Computed values

orthorhombic CdSb₂ (Pna2₁, no. 33) | r2SCAN+rVV10 | lattice thermal conductivity along the most conductive direction at 300 K (BTE, r2SCAN) 3.19 W/(m K)
Zn2AuGaTe4 (I-42m), temperature: 300 | DFT-r2SCAN | lattice thermal conductivity along the most conductive direction at 300 K (BTE, r2SCAN) 1.61 W/(m K) | isotopically pure average lattice thermal conductivity at 300 K (r2SCAN, BTE) 1.52 W/(m K) | r2SCAN BTE 4ph share of heat-carrying phonon scattering at T = 300 K 25.5 % | Λ at κ_cum/κL = 0.5 (r2SCAN phonon BTE, 300 K) 34.1 nm | κ_lat along the a axis at 300 K from the phonon Boltzmann equation in r2SCAN 1.61 W/(m K) | κ_lat,b (300 K, BTE, r2SCAN) 1.61 W/(m K)
raspite (PbWO₄) | DFT-r2SCAN | lattice thermal conductivity along the most conductive direction at 300 K (BTE, r2SCAN) 1.81 W/(m K)
MgZn2O3 (Imm2), temperature: 300 | DFT-r2SCAN | lattice thermal conductivity along the most conductive direction at 300 K (BTE, r2SCAN) 38.97 W/(m K) | isotopically pure average lattice thermal conductivity at 300 K (r2SCAN, BTE) 36.74 W/(m K) | r2SCAN BTE 4ph share of heat-carrying phonon scattering at T = 300 K 7.0 % | Λ at κ_cum/κL = 0.5 (r2SCAN phonon BTE, 300 K) 124.3 nm | κ_lat along the a axis at 300 K from the phonon Boltzmann equation in r2SCAN 38.97 W/(m K) | κ_lat,b (300 K, BTE, r2SCAN) 30.16 W/(m K)
monoclinic Cs₂Sr₂SbAsO₆ (P2₁, no. 4), temperature: 300 | DFT-r2SCAN | lattice thermal conductivity along the most conductive direction at 300 K (BTE, r2SCAN) 0.57 W/(m K) | isotopically pure average lattice thermal conductivity at 300 K (r2SCAN, BTE) 0.55 W/(m K) | r2SCAN BTE 4ph share of heat-carrying phonon scattering at T = 300 K 13.2 % | Λ at κ_cum/κL = 0.5 (r2SCAN phonon BTE, 300 K) 15.4 nm | κ_lat along the a axis at 300 K from the phonon Boltzmann equation in r2SCAN 0.53 W/(m K) | κ_lat,b (300 K, BTE, r2SCAN) 0.57 W/(m K)
monoclinic Zn₃(PO₄)₂ (P2₁/c, no. 14) | DFT-r2SCAN | lattice thermal conductivity along the most conductive direction at 300 K (BTE, r2SCAN) 2.60 W/(m K)
orthorhombic CaPt₃O₆ (Immm, no. 71) | DFT-r2SCAN | lattice thermal conductivity along the most conductive direction at 300 K (BTE, r2SCAN) 12.49 W/(m K) | phonon thermal conductivity divided by linear expansion coefficient at 300 K from r2SCAN 1.48 MW/m
trigonal YScO₂S (P3m1, no. 156), temperature: 300, grain: 20 | DFT-r2SCAN | lattice thermal conductivity along the most conductive direction at 300 K (BTE, r2SCAN) 10.06 W/(m K) | isotopically pure average lattice thermal conductivity at 300 K (r2SCAN, BTE) 9.08 W/(m K) | r2SCAN BTE 4ph share of heat-carrying phonon scattering at T = 300 K 4.7 % | Λ at κ_cum/κL = 0.5 (r2SCAN phonon BTE, 300 K) 25.8 nm | κ_lat along the a axis at 300 K from the phonon Boltzmann equation in r2SCAN 10.06 W/(m K) | κ_lat,b (300 K, BTE, r2SCAN) 10.06 W/(m K)